With DFT (PBEsol), we obtain for the (11-20) surface of Sn2GeSi [P3m1] (8.4 Å film, hydrogen-capped) a surface energy relative to the bulk and H2 molecules of 0.149 J/m².